Calculations on the Ge0.59375Si0.40625/Ge0.96875Si0.03125 heterojunction on Ge(001) with HSE06 + spin-orbit coupling yield a band offset CBM(second layer) − CBM(first layer) of 0.239 eV, a band offset VBM(first layer) − VBM(second layer) of -0.217 eV, a calculated band gap E_g of the first layer of 0.710 eV and a calculated band gap E_g of the second layer of 0.733 eV.

With HSE06 + spin-orbit coupling, we obtain for the Cd0.125Zn0.875Se/Zn0.75Cd0.1875Mg0.0625Se heterojunction on Cd0.125Zn0.875Se(001) a band offset CBM(second layer) − CBM(first layer) of -0.0641 eV, a band offset VBM(first layer) − VBM(second layer) of 0.0451 eV, a calculated band gap E_g of the first layer of 2.14 eV and a calculated band gap E_g of the second layer of 2.12 eV.

Calculations on the GaSb0.5625As0.4375/GaSb heterojunction on GaAs0.25Sb0.75(001) with HSE06 + spin-orbit coupling yield a band offset CBM(second layer) − CBM(first layer) of 0.433 eV, a band offset VBM(first layer) − VBM(second layer) of -0.256 eV, a calculated band gap E_g of the first layer of 0.502 eV and a calculated band gap E_g of the second layer of 0.679 eV.

With a dielectric-dependent hybrid + spin-orbit coupling, we obtain for LaInO3/PbZrO3 on NdScO3(001) (remark: this method failed a lab check: barrier for electrons) a band offset CBM(second layer) − CBM(first layer) of -1.02 eV.